First-principles data

CuNi3 (Pm-3m), (111) surface, 8.1 Å film | PBE (remark: doubtful: it includes the strain energy of another functional's geometry) | surface energy: 1.7 J/m²
Ti3TaNbRu5 (Pm) | r2SCAN | volume: 15 Å³ per atom
orthorhombic HfTiSi₂ (Pmn2₁) | PBEsol | volume: 16 Å³ per atom
Zn4S3O (Pm-3m) | PBEsol (remark: doubtful) | density of states within about 0.4 eV of the Fermi level: 0.096 states/eV per atom
orthorhombic InBAsP (Pmn2₁) | GLLB-SC | calculated smallest direct gap: 0.599 eV
orthorhombic MoVS₄ (Pmmn), free-standing 2D crystal, 2-layer stack | LDA | cleavage energy: 0.4 J/m²
monoclinic HfZr₂TiN₄ (P2/m) | PBEsol | bulk modulus: 274 GPa
ZrC, (110) film, about 8 Å thick, with Hf for the outermost Zr | r²SCAN+SOC | work function: 3.7 eV
Cs2TiCl3Br3 (R3m) | r²SCAN+rVV10 | bulk modulus: 15 GPa
tetragonal GeSiO₄ (001) surface (P4̄2₁m), d_slab = 16.7 Å | r2SCAN | electron affinity: 5.2 eV
orthorhombic AuCuSn₂ (Imm2) | PBE | lattice constant a: 4.348 Å | lattice constant b: 10.70 Å | lattice constant c: 7.437 Å | density: 9.563 g/cm³ | mean distance to the nearest neighbour: 2.690 Å | shortest distance between two atoms: 2.518 Å
tetragonal ScTaO₄ (I4̄m2) | PBEsol | shear modulus (Hill average): 55.68 GPa | Young's modulus (Hill average): 151.2 GPa | elastic constant C11: 399.5 GPa | elastic constant C12: 101.8 GPa
trigonal FeCo₂ (P3̄m1) | PBEsol | net magnetic moment: 1.9 μB per atom
Ca2OsH6 (Fm-3m), (111) surface, 4.1 Å film | PBEsol | surface energy: 0.6 J/m²
trigonal Mn₂P₂As₃Cl₃ (P31m), free-standing 2D crystal, 2-layer stack | rev-vdW-DF2 | net magnetic moment: 0.9 μB per atom
triclinic Ti₂Br₃Cl₅ (P1) | PBE+D3(BJ) | formation energy: -1.6 eV per atom
monoclinic Ga₃AlN₃P (010) surface (Cm), d_slab = 6.7 Å | r2SCAN | electron affinity: 3.5 eV
monoclinic SnPb₄S₃Te₂ (Cm), point defect V_Pb⁰ (site 2 of 4), pure-element reservoirs, 30-atom supercell | LDA | formation energy: 1.7 eV
orthorhombic CaCdSSe (Pmm2), point defect Ga_Cd, 25% Ga substitution | WC (remark: doubtful) | net spin moment of the cell: 0.178 μB | largest spin moment on one atom: 0.029 μB
Mg2CdZnO4 (Amm2), (010) surface, 16.0 Å film | MACE-MPA-0 (machine-learned potential) | surface energy: 0.9 J/m²
rhombohedral Li₃AgPCl (112̄0) surface (R3m), d_slab = 7.1 Å | WC (remark: doubtful: it includes the strain energy of another functional's geometry) | surface energy: 0.3 J/m²
monoclinic TaVO₅ (010) surface (P2₁/m), d_slab = 9.3 Å | PBE | electron affinity: 5.2 eV
triclinic Na₃Y₃Se₂S₄ (P1̄) | TPSS | calculated band gap: 2.2 eV
Bi4Se3SI4 (Pm) | r2SCAN | calculated band gap: 1.9 eV
GeSi2O6 (C2), neutral Ge vacancy, 36-atom cell | PBE | net spin moment of the cell: 4 μB | largest spin moment on one atom: 0.536 μB
SnPt₂S₆, free-standing 2D crystal | HSE03 | electron affinity: 4.4 eV
monoclinic NbMoS₄ (Cm), free-standing 2D crystal, 2-layer stack | revPBE | density of states within about 0.2 eV of the Fermi level: 0.520 states/eV per atom
Sc3InN4 (P4/mmm), (110) surface, 9.0 Å film | PBEsol | mean distance to the nearest neighbour: 2.188 Å | distance between the film's outermost nuclei: 6.927 Å | shortest distance between two atoms: 2.150 Å
orthorhombic BiSbTe₃ (100) surface (Immm), d_slab = 6.8 Å | PBE | surface energy: 0.2 J/m²
tetragonal GaNbO₄ (100) surface (I4̄m2), d_slab = 7.6 Å | PBEsol | mean distance to the nearest neighbour: 1.886 Å | distance between the film's outermost nuclei: 6.110 Å | shortest distance between two atoms: 1.775 Å
monoclinic Fe₄Co (100) surface (C2/m), d_slab = 10.5 Å | r2SCAN (remark: doubtful) | work function: 4.6 eV
orthorhombic PtAgCu₂ (Pmm2), point defect Mn_Cu (next to 2 Ag, 6 Cu and 4 Pt), 6.25% Mn substitution | PBEsol | density of states within about 0.4 eV of the Fermi level: 0.395 states/eV per atom | spin polarisation near the Fermi level: 1.96 % | net spin moment of the cell: 4.25 μB | largest spin moment on one atom: 3.640 μB